Computed values

Fe(SO4)F (C2/c), at 300 K by r2SCAN+U -> lattice thermal conductivity within one 100 nm grain (a) 5.1 W/(m K), lattice thermal conductivity within one 100 nm grain (b) 1.9 W/(m K), lattice thermal conductivity within one 100 nm grain (c) 4.5 W/(m K)
Au4AgSr (F-43m, No. 216) by r2SCAN -> field gradient Vzz (Au) -27.2 ×10²¹ V/m², field gradient's asymmetry (Au) 0.00, quadrupole coupling size (Au) 359 MHz, highest NQR line (Au) 180 MHz
NpPaCs2Se4 (P2/m, No. 10) by r2SCAN+rVV10 -> mean Bader basin volume (Cs) 37.1 Å³, mean Bader basin volume (Pa) 22.7 Å³, mean Bader basin volume (Np) 22.8 Å³, mean Bader basin volume (Se) 36.0 Å³
Cd2GeSiAs4 (I-4, No. 82) by r2SCAN+rVV10 and r2SCAN -> hole polaron mass 0.18 m_e
ScYBa2S5 (Cmc21, No. 36), CB electrons by HSE06 + spin-orbit coupling -> Seebeck coefficient at 600 K (doping 1e+21 per cm³) -40 μV/K
A15 SnZr3, neutral Sn vacancy defect, μ_Sn at the Sn-rich limit by r2SCAN (remark: ends as Zr on Sn's site beside a vacancy of Zr) -> change of net moment -4.6 μB
rutile-type iridium oxide (101) deposited on rhombohedral germanium telluride (11-20) by r2SCAN+rVV10 with HSE06 band edges (remark: this method failed a lab check: a barrier's change between two metals on one substrate) -> hole barrier 0.22 eV
KTP-type potassium germanyl phosphate, Sb on the Ge site, Wyckoff position 4a at (0.13, 0.5, 0.56), chemical potentials most favourable to the defect by r2SCAN with HSE06 band edges -> formation energy with Fermi level in mid gap 0.05 eV
hexagonal manganese antimonide (10-10) deposited on tetragonal PZT 50/50 (100) [perovskite (110)] by r2SCAN+rVV10 with HSE06 band edges (remark: this method failed a lab check: a barrier's change between two metals on one substrate) -> electron barrier 0.22 eV, hole barrier 2.89 eV
indium(III) nitride (F-43m, No. 216), Si on the N site, in equilibrium with the competing phases the host would decompose into by r2SCAN with HSE06 band edges (remark: further charges may be stable) -> formation energy with Fermi level at valence band top (charge +3) 2.35 eV, formation energy with Fermi level at valence band top (charge +2) 2.77 eV, formation energy with Fermi level at valence band top (charge +1) 3.22 eV
GaIn3O6 (Ia-3, No. 206), at T = 600 K by r2SCAN -> frequency below which heat is carried (50%) 56 cm-1, frequency below which heat is carried (90%) 134 cm-1
ZnIn2S4 bilayer (space group No. 186) by r2SCAN+rVV10 -> normal stiffness 47.6 GPa/nm, shear stiffness 14.2 GPa/nm, gap between the layers' outermost nuclei 2.986 Å
I-4 Cu2ZnGeTe4(001) on Pnma Sb2Se3(100) by r2SCAN+rVV10 with HSE06 band edges (remark: this method missed its lab check) -> valence offset (film less substrate) 0.91 eV, conduction offset (film less substrate) -0.10 eV
Bi2Sr5OS (P4/mmm, No. 123) by HSE06 + spin-orbit coupling -> undoped Seebeck coefficient (a, 600 K) 285 μV/K, undoped Seebeck coefficient (a, 900 K) 190 μV/K, undoped Seebeck coefficient (c, 600 K) -801 μV/K, undoped Seebeck coefficient (c, 900 K) -624 μV/K
rutile stannic oxide (P42/mnm, No. 136), La on the Sn site by DD-RSH-CAM (remark: further charges may be stable; this method failed its lab check on such levels) -> transition level above valence band (+1/0) 1.57 eV, transition level below conduction band (+1/0) 2.57 eV
TiMnO4 (P2/c, No. 13) by r2SCAN + spin-orbit coupling -> orbital moments (spins along b, Mn) -0.015 μB, orbital moments (spins along c, Mn) -0.014 μB
Co3Te8 (R-3, No. 148) by r2SCAN -> Curie temperature 106 K
Bi2Ba2O7 (Imma, No. 74), Mn on the Bi site, 4b position, fractional coordinates 0, 0, 0.5, equilibrated with the material's decomposition products by r2SCAN with HSE06 band edges (remark: further charges may be stable) -> formation energy with Fermi level in mid gap 2.02 eV
OsLa6O12 (R-3, No. 148), 189Os Mössbauer spectroscopy by r2SCAN -> quadrupole coupling (Os) -11.65 mm/s, field gradient Vzz (Os) -16.4 ×10²¹ V/m², field gradient's asymmetry (Os) 0.81
amorphous O60Sr20Ti20, Al at an interstitial site, average over sites by HSE06 (remark: this method failed its lab check; a learned potential made the glass; only 1 of 6 sites gave a value) -> effective correlation energy U (charge +2) -0.33 eV
gallium nitride–In0.125Al0.6875Ga0.1875N heterointerface on a (0001) GaN substrate by HSE06 + spin-orbit coupling -> electron barrier from the first layer into the second 0.371 eV, theoretical second layer's gap 3.979 eV
CrTlCs2I6 (Fm-3m, No. 225) by r2SCAN + spin-orbit coupling -> orbital moments (spins along [1 1 −1], I) 0.010 μB, orbital moments (spins along [1 −1 0], I) 0.010 μB
Ru3HoB2 (P6/mmm, No. 191) by r2SCAN -> lowest plasmon 12.58 eV
RhYBa2O6 (Fm-3m, No. 225) by r2SCAN -> spin wave stiffness 423 meV Å², exchange stiffness 2.3 pJ/m
Ca5P3 (I4/mcm, No. 140) by r2SCAN+rVV10 shifted to the HSE06 gap -> refractive index at long wavelengths 3.04, electronic permittivity 9.24, refractive index at 589 nm 3.38, birefringence at long wavelengths 0.062, birefringence at 589 nm 0.158, onset of direct absorption at 1 per μm 1.23 eV
RbGdSe4 (P4/nbm) by r2SCAN + spin-orbit coupling -> magnetic anisotropy constant -0.32 MJ/m³, magnetic anisotropy energy -0.34 meV per magnetic atom
C18H10FeN6Pd (Pnnm) by r2SCAN+rVV10 -> mean Bader charge (H) 0.10 e
U2(C2O4)F6·2H2O (C2/c, No. 15), at T = 300 K by r2SCAN+U -> four phonon percent of heat carrying phonons scattering 9, tunnelling percent of conductivity 17
Mn2ScGe2 (I4/mmm, No. 139) by r2SCAN + spin-orbit coupling -> magnetic anisotropy constant 0.20 MJ/m³, magnetic anisotropy energy 0.051 meV per magnetic atom
TaIrO4 (I41md, No. 109) by r2SCAN + spin-orbit coupling (remark: The undoped crystal's own electrons and holes change the coefficient by 10 μV/K or more up to 10¹⁸ per cm³ at 900 K, and the second set's often at heavier doping and lower temperature too. Those values hang on the gap, and on giving electrons and holes the same relaxation time. r2SCAN usually makes a gap too narrow. HSE06 gives these bands a gap of 2.34 eV) -> undoped Seebeck coefficient (c, 600 K) 10 μV/K
Al3Rh4Mn (Pmmm, No. 47) by r2SCAN -> lowest plasmon 18.45 eV, width of hyperbolic range 0.00 eV
CuLaTeS (P21/c, No. 14) by GW (G₀W₀@r2SCAN) -> theoretical band gap 1.2 eV